Relaxed structures from a DFT study of interstitial Na at the threading screw (c-type) dislocation in ZnO (P63mc)

They can include metastable forms and reference structures, such as a clean host or a free molecule. Learned potentials proposed many of the starting structures, and made any amorphous part.

The defect in the dipole's cell (NaO336Zn336, charge +1), relaxed in r2SCAN:
673
Lattice="17.7143 -19.567 2.6031 20.9673 19.567 -2.603 0 0 10.4225" pbc="T T T"
O 27.647 12.12 -1.503
O 18.05 12.107 -1.39
O 16.471 14.87 -1.38
O 21.235 12.128 -1.266
O 24.447 12.127 -1.303
O 19.625 14.959 -1.158
Zn 14.751 10.249 -1.053
O 22.843 14.948 -1.109
Zn 27.699 10.244 -0.923
Zn 26.085 7.449 -0.773
Zn 16.39 7.486 -0.849
Zn 18.005 10.236 -0.784
Zn 16.386 12.977 -0.84
O 21.219 17.76 -0.846
Zn 19.606 7.444 -0.66
Zn 21.229 10.248 -0.674
Zn 24.466 10.248 -0.718
Zn 26.091 13.041 -0.713
Zn 17.981 4.66 -0.57
Zn 22.847 7.452 -0.634
Zn 22.85 13.043 -0.599
Zn 19.613 13.053 -0.643
Zn 21.219 4.668 -0.46
Zn 24.472 4.664 -0.5
Zn 17.987 15.847 -0.539
Zn 21.232 15.835 -0.407
Zn 19.601 1.889 -0.218
Zn 22.827 1.895 -0.193
O 32.828 2.111 -0.162
O 5.143 4.648 -0.123
Na 31.551 0.441 -0.018
Zn 21.18 -0.894 0.122
Zn 1.93 0.888 0.084
Zn 5.14 0.882 0.084
Zn 37.434 0.876 0.138
O 8.313 4.772 0.078
Zn 14.586 -0.883 0.183
Zn 24.414 -0.885 0.196
Zn 8.326 0.839 0.181
O 9.774 2.127 0.166
O 34.114 4.746 0.185
O 29.01 -2.19 0.328
Zn 34.28 0.949 0.259
Zn 27.637 -0.807 0.352
O 9.997 7.455 0.422
Zn 16.337 -3.658 0.518
Zn 6.74 3.659 0.49
Zn 26.02 -3.676 0.594
O 11.652 4.649 0.602
O 11.598 10.255 0.582
Zn 11.542 1.537 0.747
O 30.862 4.647 0.675
O 30.948 -4.586 0.755
Zn 13.123 -3.584 0.85
O 13.218 7.469 0.791
Zn 32.581 3.67 0.918
Zn 9.834 3.92 0.922
Zn 8.285 6.571 0.856
O 29.243 7.434 0.898
O 14.81 10.281 0.928
Zn 27.573 -6.629 0.986
Zn 30.767 -1.923 1.024
O 29.843 1.717 1.033
O 8.277 -4.617 1.076
Zn 29.058 -4.016 1.088
O 13.444 1.999 1.075
O 14.834 4.7 1.142
O 16.426 7.476 1.129
O 27.63 10.233 1.054
O 16.4 13.108 1.133
Zn 11.562 -6.495 1.229
O 32.715 -1.987 1.198
O 9.954 -1.718 1.191
O 27.692 4.553 1.195
Zn 11.543 6.523 1.221
O 26.05 7.41 1.204
O 18.021 10.284 1.192
Zn 30.935 6.5 1.315
O 19.613 7.443 1.317
O 22.833 7.438 1.347
O 21.223 10.268 1.304
O 24.436 10.258 1.26
O 19.616 13.103 1.334
O 26.036 13.084 1.267
Zn 9.951 -9.317 1.364
Zn 30.861 -6.508 1.355
O 5.1 -4.62 1.393
O 17.989 4.618 1.409
Zn 13.142 9.334 1.398
O 22.827 13.081 1.379
O 17.991 15.924 1.437
Zn 9.969 -3.694 1.496
O 21.21 4.627 1.52
O 24.456 4.608 1.483
Zn 29.304 9.304 1.521
Zn 8.348 -6.512 1.601
O 6.713 -1.816 1.567
Zn 29.405 3.599 1.554
Zn 14.736 12.136 1.57
O 21.215 15.891 1.569
O 3.498 -1.814 1.728
O 35.683 -1.768 1.705
O 16.339 1.774 1.669
O 25.982 1.806 1.704
Zn 13.146 3.827 1.657
Zn 27.72 6.479 1.705
Zn 14.755 6.588 1.661
Zn 16.367 9.351 1.713
Zn 27.664 12.074 1.737
Zn 32.536 -3.863 1.796
O 19.561 1.818 1.762
O 22.768 1.834 1.789
Zn 26.071 9.293 1.797
Zn 17.977 12.14 1.843
Zn 16.328 14.95 1.837
Zn 17.97 6.525 1.911
Zn 19.597 9.327 1.897
Zn 22.836 9.324 1.931
Zn 24.455 12.114 1.928
Zn 6.759 -3.745 1.993
Zn 16.33 3.726 2.001
Zn 21.212 6.536 2.022
Zn 24.462 6.526 1.967
Zn 21.21 12.125 1.965
O 17.917 -0.988 2.093
O 21.19 -0.971 2.106
O 1.887 0.974 2.066
O 5.148 0.978 2.071
O 37.296 0.984 2.118
Zn 26.118 3.755 2.092
Zn 19.576 14.93 2.077
Zn 22.832 14.907 2.121
Zn 3.51 -3.738 2.163
O 14.555 -1.046 2.216
O 24.456 -0.972 2.192
Zn 11.063 -0.649 2.247
O 8.367 1.007 2.181
Zn 19.575 3.745 2.194
Zn 22.828 3.761 2.225
Zn 8.264 -0.93 2.266
Zn 14.615 0.961 2.289
O 33.921 1.031 2.278
O 19.615 -14.908 2.416
O 19.571 -3.746 2.377
O 22.823 -3.747 2.422
Zn 5.127 -0.963 2.429
O 27.675 -1.026 2.372
Zn 33.987 -0.959 2.359
Zn 21.196 17.692 2.379
O 16.374 -14.882 2.496
O 16.317 -3.749 2.496
Zn 1.887 -0.955 2.478
Zn 37.314 -0.954 2.488
Zn 30.16 0.55 2.453
Zn 17.934 0.95 2.467
Zn 21.151 0.956 2.522
Zn 24.313 0.966 2.541
O 6.761 3.751 2.48
O 17.985 -12.115 2.608
O 21.222 -12.12 2.588
O 19.595 -9.319 2.629
O 17.968 -6.52 2.604
O 21.203 -6.524 2.563
O 26.066 -3.794 2.589
O 24.431 -12.089 2.718
O 16.365 -9.32 2.736
O 22.821 -9.314 2.674
O 24.445 -6.549 2.68
Zn 27.113 0.738 2.711
O 11.551 1.111 2.687
O 14.753 -12.074 2.786
O 14.723 -6.567 2.802
O 13.073 -3.798 2.837
Zn 19.548 -1.828 2.815
Zn 3.517 1.824 2.791
O 8.353 6.562 2.832
O 26.069 -9.351 2.875
Zn 16.28 -1.805 2.852
Zn 22.789 -1.833 2.866
O 30.797 -1.193 2.868
Zn 6.731 1.82 2.903
Zn 35.671 1.821 2.887
O 9.957 3.845 2.873
O 32.432 3.762 2.913
Zn 18.002 -15.874 2.986
Zn 21.225 -15.892 2.976
O 13.102 -9.309 2.997
O 27.665 -6.587 2.96
O 29.243 -3.879 3.029
Zn 25.983 -1.907 3.032
O 9.99 9.314 3.03
Zn 14.787 -15.849 3.135
O 11.476 -12.097 3.097
Zn 17.963 -4.618 3.123
Zn 21.18 -4.628 3.082
Zn 5.109 4.624 3.098
Zn 19.606 -13.082 3.165
Zn 22.815 -13.093 3.222
Zn 19.589 -7.443 3.227
O 11.485 -6.508 3.208
Zn 24.39 -4.657 3.19
Zn 9.827 1.914 3.207
O 11.605 6.495 3.203
Zn 16.389 -13.062 3.261
Zn 17.998 -10.266 3.286
Zn 21.2 -10.269 3.259
O 9.876 -9.313 3.342
Zn 16.392 -7.447 3.34
Zn 22.79 -7.444 3.27
O 30.922 -6.492 3.335
Zn 14.769 -4.67 3.31
Zn 34.141 4.67 3.346
O 30.841 6.489 3.299
Zn 24.392 -10.249 3.393
Zn 13.189 -1.937 3.403
Zn 8.26 4.675 3.386
O 13.208 9.293 3.377
Zn 13.179 -13.005 3.508
Zn 14.781 -10.227 3.467
Zn 25.988 -7.487 3.473
Zn 27.541 -4.723 3.54
O 9.761 -3.842 3.464
Zn 29.098 -1.981 3.462
Zn 32.487 1.899 3.472
O 29.11 3.728 3.535
O 29.245 9.299 3.501
O 14.814 12.112 3.546
Zn 13.164 -7.443 3.631
O 8.244 -6.552 3.58
O 13.143 3.581 3.624
O 14.792 6.459 3.634
Zn 9.926 7.439 3.642
Zn 27.643 -10.25 3.655
O 32.471 -3.602 3.747
O 27.617 6.515 3.684
O 16.411 9.29 3.689
O 27.63 12.098 3.715
Zn 11.554 -10.249 3.774
Zn 29.247 -7.446 3.783
Zn 11.54 -4.623 3.804
Zn 30.871 4.602 3.846
O 26.027 9.305 3.775
Zn 11.538 10.246 3.82
O 18.023 12.118 3.818
O 16.429 14.949 3.806
Zn 11.478 4.638 3.856
O 18.003 6.468 3.889
O 24.427 6.476 3.946
O 19.622 9.294 3.873
O 22.83 9.302 3.909
O 21.228 12.124 3.945
O 24.442 12.132 3.906
Zn 9.946 -7.456 3.995
Zn 30.8 -4.649 3.997
O 6.676 -3.652 3.982
O 11.342 -1.381 3.961
O 16.373 3.647 3.978
O 21.219 6.484 3.998
Zn 13.124 7.437 4.041
O 3.464 -3.679 4.141
O 30.657 1.299 4.105
O 26.021 3.634 4.082
Zn 29.311 7.439 4.116
O 19.618 14.947 4.059
O 22.846 14.946 4.101
O 8.181 -0.794 4.245
O 19.592 3.68 4.171
O 22.812 3.678 4.203
Zn 14.75 10.24 4.161
Zn 9.555 -2.149 4.337
O 14.606 0.84 4.287
Zn 12.758 1.724 4.349
Zn 14.685 4.609 4.332
Zn 27.689 10.222 4.295
Zn 16.364 13.046 4.335
Zn 8.27 -4.768 4.36
Zn 32.136 -1.733 4.442
O 5.062 -0.882 4.407
O 33.951 -0.845 4.359
O 17.927 0.892 4.442
Zn 27.639 4.726 4.431
Zn 16.349 7.434 4.358
Zn 26.059 7.465 4.439
Zn 17.98 10.239 4.415
O 21.237 17.749 4.359
O 1.849 -0.896 4.456
O 37.277 -0.892 4.464
O 21.17 0.896 4.498
O 24.38 0.886 4.516
Zn 28.886 2.092 4.517
Zn 19.583 7.442 4.545
Zn 21.216 10.244 4.536
Zn 24.455 10.255 4.492
Zn 26.086 13.048 4.498
Zn 5.103 -4.659 4.619
O 27.459 0.775 4.572
Zn 17.933 4.644 4.642
Zn 22.83 7.453 4.579
Zn 19.6 13.039 4.565
Zn 22.843 13.042 4.611
Zn 21.19 4.665 4.75
Zn 24.438 4.665 4.7
Zn 17.975 15.824 4.679
O 16.345 -1.873 4.84
O 19.588 -1.872 4.796
O 22.845 -1.875 4.845
O 3.542 1.872 4.77
Zn 16.228 1.858 4.799
Zn 21.23 15.827 4.796
Zn 6.68 -1.875 4.891
Zn 35.597 -1.853 4.865
O 6.838 1.859 4.886
O 35.717 1.894 4.867
O 17.97 -15.811 4.967
O 21.223 -15.821 4.957
Zn 3.473 -1.883 4.966
O 26.108 -1.899 5.01
Zn 19.53 1.885 4.989
Zn 22.761 1.895 5.043
O 14.716 -15.811 5.118
O 19.601 -13.038 5.143
O 17.961 -4.645 5.101
O 21.212 -4.649 5.061
O 10.173 1.877 5.138
Zn 25.925 1.936 5.089
O 5.166 4.638 5.08
O 16.35 -13.031 5.241
O 22.837 -13.036 5.202
O 21.215 -10.241 5.238
O 19.592 -7.442 5.205
O 22.833 -7.44 5.248
O 24.466 -4.663 5.172
O 17.985 -10.254 5.263
O 16.379 -7.479 5.316
O 14.785 -4.77 5.288
Zn 17.967 -0.886 5.316
Zn 21.201 -0.897 5.337
Zn 1.913 0.898 5.288
Zn 5.17 0.888 5.298
Zn 37.357 0.898 5.313
O 34.147 4.789 5.323
Zn 17.984 -17.731 5.404
O 14.732 -10.224 5.445
O 24.446 -10.235 5.368
O 26.072 -7.468 5.447
O 13.322 -2.125 5.377
O 29.416 -1.918 5.373
Zn 24.449 -0.894 5.41
Zn 14.772 -0.842 5.399
Zn 8.514 0.882 5.384
Zn 34.157 0.862 5.431
O 8.421 4.646 5.355
O 13.11 -12.993 5.483
O 27.707 -4.683 5.502
O 32.653 2.112 5.468
Zn 19.605 -14.941 5.649
O 13.096 -7.454 5.613
Zn 19.588 -3.675 5.611
Zn 27.753 -0.968 5.615
O 10.009 7.443 5.62
Zn 16.376 -14.939 5.736
Zn 16.357 -3.66 5.71
Zn 22.818 -3.687 5.65
Zn 6.755 3.657 5.721
Zn 17.999 -12.134 5.843
Zn 21.207 -12.124 5.821
O 11.49 -10.258 5.755
O 29.335 -7.461 5.763
Zn 17.99 -6.478 5.832
Zn 21.201 -6.483 5.799
O 11.442 -4.644 5.801
O 11.641 4.644 5.827
O 30.762 4.667 5.84
O 11.598 10.246 5.798
Zn 19.6 -9.302 5.863
Zn 22.804 -9.298 5.914
Zn 24.422 -6.498 5.919
Zn 26.035 -3.699 5.86
Zn 14.787 -12.107 6.012
Zn 24.399 -12.11 5.967
Zn 16.404 -9.328 5.974
O 9.874 -7.463 5.977
O 30.958 -4.657 5.968
Zn 11.549 -1.543 5.954
Zn 8.338 6.485 6.049
O 13.204 7.443 6.016
Zn 26.029 -9.33 6.108
Zn 14.807 -6.575 6.055
Zn 13.259 -3.921 6.128
Zn 30.919 1.52 6.119
Zn 9.969 3.579 6.064
Zn 32.596 3.968 6.113
O 29.224 7.474 6.098
O 14.809 10.251 6.139
Zn 13.161 -9.324 6.227
Zn 27.645 -6.538 6.18
Zn 29.264 -3.655 6.232
Zn 11.554 -12.134 6.338
O 8.256 -4.698 6.334
O 9.645 -1.997 6.279
O 14.812 4.615 6.304
O 16.41 7.44 6.334
O 27.642 10.282 6.273
O 16.451 13.007 6.314
Zn 11.549 -6.523 6.411
O 13.133 1.716 6.415
O 27.586 4.693 6.411
O 26.016 7.471 6.416
O 18.03 10.234 6.392
O 32.466 -1.718 6.518
O 29.03 1.97 6.477
Zn 11.526 6.492 6.458
Zn 30.907 6.536 6.513
O 19.617 7.428 6.524
O 21.228 10.263 6.515
O 24.432 10.28 6.47
O 19.631 13.085 6.545
O 26.054 13.101 6.477
Zn 9.951 -9.333 6.571
Zn 30.852 -6.515 6.603
O 5.099 -4.613 6.598
O 17.99 4.618 6.625
O 22.827 7.442 6.558
Zn 13.14 9.312 6.606
O 22.84 13.084 6.589
Zn 13.119 3.691 6.721
O 21.217 4.618 6.729
O 24.439 4.615 6.681
Zn 29.31 9.339 6.736
O 18.03 15.916 6.669
Zn 8.336 -6.586 6.849
Zn 32.453 -3.704 6.833
O 16.372 1.816 6.796
Zn 14.741 6.509 6.833
Zn 14.754 12.109 6.761
O 21.248 15.884 6.775
Zn 9.942 -3.828 6.855
O 3.509 -1.812 6.946
O 6.743 -1.772 6.863
O 35.724 -1.812 6.859
Zn 29.29 3.866 6.904
Zn 27.684 6.588 6.945
Zn 16.365 9.316 6.914
O 19.583 1.817 6.969
O 22.819 1.814 7.02
O 26.039 1.799 7.036
Zn 26.075 9.348 7.016
Zn 17.969 6.525 7.12
Zn 19.612 9.306 7.107
Zn 22.845 9.327 7.141
Zn 18.019 12.075 7.054
Zn 24.475 12.133 7.14
Zn 16.453 14.794 7.063
Zn 6.758 -3.724 7.192
Zn 16.329 3.745 7.223
Zn 21.217 6.526 7.231
Zn 24.457 6.531 7.178
Zn 21.232 12.118 7.177
O 17.952 -0.978 7.303
O 21.214 -0.974 7.318
O 1.925 0.972 7.269
O 5.187 0.989 7.28
O 37.374 0.978 7.297
Zn 26.091 3.768 7.329
Zn 19.624 14.909 7.284
Zn 22.867 14.907 7.333
O 17.998 -17.684 7.383
Zn 3.512 -3.737 7.378
O 14.728 -1.01 7.399
O 24.481 -0.983 7.393
O 8.545 1.048 7.416
O 34.197 1.008 7.417
Zn 19.58 3.743 7.399
Zn 22.832 3.746 7.44
Zn 8.464 -0.96 7.486
Zn 12.024 0.639 7.462
Zn 14.819 0.927 7.486
O 19.616 -14.916 7.628
O 22.835 -3.751 7.63
O 19.588 -3.744 7.591
O 27.81 -1.044 7.626
Zn 34.174 -0.923 7.563
Zn 31.319 -0.703 7.587
Zn 27.726 0.947 7.608
Zn 21.273 17.676 7.594
O 16.358 -14.904 7.716
O 16.336 -3.75 7.699
Zn 1.896 -0.954 7.687
Zn 37.34 -0.954 7.673
Zn 5.138 -0.949 7.653
Zn 17.951 0.962 7.663
Zn 21.181 0.955 7.727
O 6.777 3.751 7.699
O 17.989 -12.125 7.82
O 21.234 -12.13 7.8
O 19.602 -9.327 7.841
O 17.977 -6.527 7.812
O 21.213 -6.532 7.776
O 26.074 -3.752 7.836
Zn 24.412 0.949 7.776
O 24.47 -12.136 7.94
O 16.374 -9.32 7.949
O 22.837 -9.329 7.89
O 24.453 -6.539 7.896
O 11.54 -1.123 7.898
O 14.764 -12.063 7.988
O 14.743 -6.56 8.031
Zn 19.577 -1.824 8.032
Zn 3.552 1.83 7.994
Zn 6.816 1.804 8.049
O 8.368 6.569 8.024
O 26.075 -9.358 8.082
O 13.136 -3.847 8.08
Zn 16.361 -1.821 8.126
Zn 22.821 -1.834 8.071
O 31.005 1.108 8.104
Zn 35.829 1.857 8.127
O 10.02 3.796 8.052
O 32.491 3.947 8.063
Zn 17.999 -15.88 8.2
Zn 21.235 -15.891 8.185
O 13.105 -9.307 8.205
O 27.681 -6.596 8.152
O 29.311 -3.828 8.214
Zn 26.068 -1.819 8.22
O 9.985 9.315 8.242
Zn 14.763 -15.879 8.339
O 11.48 -12.1 8.32
Zn 17.983 -4.626 8.323
Zn 21.197 -4.632 8.292
Zn 32.791 2.038 8.338
Zn 5.125 4.614 8.321
Zn 19.613 -13.088 8.376
Zn 22.828 -13.104 8.436
Zn 19.598 -7.45 8.437
O 11.486 -6.492 8.393
Zn 24.409 -4.642 8.412
Zn 13.266 -1.918 8.424
O 11.603 6.508 8.439
Zn 16.388 -13.073 8.464
Zn 18.004 -10.274 8.499
Zn 21.209 -10.276 8.471
Zn 22.804 -7.453 8.48
Zn 8.322 4.668 8.522
O 30.848 6.524 8.492
Zn 24.413 -10.282 8.595
O 9.882 -9.287 8.551
Zn 16.411 -7.454 8.565
O 30.92 -6.51 8.585
Zn 14.832 -4.677 8.595
Zn 27.604 -4.707 8.647
Zn 9.904 1.934 8.615
Zn 34.207 4.718 8.642
O 13.208 9.313 8.586
Zn 13.205 -12.976 8.73
Zn 14.787 -10.22 8.68
Zn 26.004 -7.485 8.667
O 13.326 3.84 8.689
O 29.248 9.305 8.713
O 14.818 12.123 8.745
Zn 13.164 -7.437 8.831
O 8.299 -6.459 8.823
O 32.642 -3.852 8.806
O 9.946 -3.585 8.822
Zn 29.172 -1.976 8.777
O 14.842 6.55 8.813
Zn 27.642 -10.268 8.863
O 29.28 3.695 8.869
O 27.65 6.482 8.921
Zn 9.924 7.44 8.863
O 16.426 9.328 8.894
Zn 11.555 -10.239 8.985
Zn 29.24 -7.454 9.005
Zn 11.547 4.621 9.028
O 26.042 9.298 8.992
Zn 11.534 10.245 9.026
Zn 11.611 -4.64 9.056
Zn 31.001 4.671 9.132
O 18.02 6.482 9.101
O 19.637 9.292 9.086
O 22.839 9.302 9.12
Zn 9.968 -7.436 9.228
Zn 30.864 -4.631 9.166
O 6.718 -3.647 9.17
O 11.749 1.37 9.177
O 16.411 3.652 9.212
O 21.235 6.485 9.209
O 24.442 6.476 9.156
Zn 13.14 7.452 9.232
O 31.024 -1.434 9.323
O 26.062 3.671 9.302
Zn 29.325 7.448 9.344
O 3.5 -3.681 9.356
O 19.624 3.682 9.378
O 22.841 3.688 9.417
Zn 6.741 -7.429 9.547
Zn 8.402 -4.611 9.527
Zn 10.319 -1.728 9.545
O 8.48 -0.84 9.485
O 14.909 0.792 9.466
Zn 29.47 1.869 9.497
O 5.161 -0.894 9.63
O 34.211 -0.792 9.558
O 18.022 0.882 9.641
O 27.757 0.873 9.649
Zn 13.532 2.144 9.554
Zn 27.732 4.664 9.649
Zn 14.814 4.765 9.59
Zn 32.852 -2.17 9.68
O 1.914 -0.901 9.667
O 37.382 -0.887 9.657
O 21.225 0.896 9.704
Zn 5.156 -4.641 9.832
O 24.46 0.896 9.75
Zn 6.856 -1.859 9.993
O 19.56 -1.868 10.013
O 3.534 1.877 9.974
O 6.761 1.875 10.037
O 16.264 -1.859 10.11
O 22.822 -1.872 10.055
Zn 16.402 1.876 10.121
Zn 26.125 1.882 10.119
O 35.848 1.922 10.106
O 17.986 -15.807 10.18
O 21.236 -15.815 10.164
Zn 3.55 -1.883 10.168
O 26.07 -1.857 10.206
Zn 35.767 -1.869 10.15
O 14.734 -15.784 10.327
O 17.931 -4.636 10.305
O 21.191 -4.647 10.271
O 16.359 -13.01 10.443
O 19.6 -13.03 10.353
O 22.835 -13.047 10.413
O 21.206 -10.24 10.448
O 19.574 -7.434 10.416
O 24.436 -4.659 10.39
O 12.933 -1.879 10.354
O 17.972 -10.231 10.476
O 16.339 -7.428 10.539
O 22.815 -7.442 10.457
Zn 17.925 -0.888 10.532
Zn 18.036 -17.728 10.614
O 24.428 -10.255 10.57
O 26.021 -7.518 10.643
O 27.573 -4.824 10.624
O 14.675 -4.645 10.564
O 13.141 -12.963 10.701
O 14.733 -10.2 10.655
O 13.082 -7.437 10.809
Zn 19.567 -3.675 10.82
Zn 16.401 -14.914 10.938
Zn 19.62 -14.933 10.86
Zn 22.794 -3.683 10.863
Zn 21.212 -12.123 11.033
O 11.493 -10.234 10.961
O 29.318 -7.449 10.99
Zn 17.977 -6.466 11.05
Zn 21.189 -6.481 11.008
O 11.451 -4.643 11.028
Zn 18.005 -12.115 11.053
Zn 19.596 -9.295 11.074
Zn 22.8 -9.301 11.119
Zn 24.407 -6.498 11.121
Zn 14.813 -12.075 11.234
Zn 24.405 -12.131 11.165
Zn 16.394 -9.287 11.185
O 9.884 -7.445 11.203
Zn 26.005 -9.367 11.32
Zn 14.753 -6.488 11.25
Zn 13.163 -9.298 11.439
Zn 11.568 -12.109 11.539
O 18.035 -17.678 12.594
